Task: estimate the TM result for In4NP2As [#156].
Answer: volume 23.4 Å³/atom

Task: estimate the GGA-PBEsol result for GaAl2PAs2 [#119] (remark: doubtful).
Answer: electron effective mass 0.34 m_e

Q: What does optB86b-vdW+SOC give for Fe3Zn [#65] (remark: doubtful)?
A: The magnetic moment is 0.65 μB/atom.

Task: estimate the DFT-LDA result for YGaCO [#166] (uniaxial strain ε = -4.5% along [1-100]).
Answer: computed smallest direct gap 1.400 eV